First-principles data

[hybrid DFT (HSE06)] monoclinic Ir₄Co₄RhNb₃ in P2/m (remark: doubtful: it includes the strain energy of another functional's geometry): energy of formation = -0.3 eV/atom